First-principles data

clean amorphous InGaZnO4, C atom (bonded to 3 H and C; one of 2 alike) of intact adsorbed Ru(EtCp)2, coverage 0.86 × 10¹⁴ cm⁻² / PBEsol ΔSCF on r²SCAN+rVV10 geometries (remark: not checked against measurements; one small patch, and a learned potential made the glass; a bond of the surface opens) / core-level C 1s binding-energy shift (relative to C bonded to 3 H and C in gaseous Ru(EtCp)2): 0.61 eV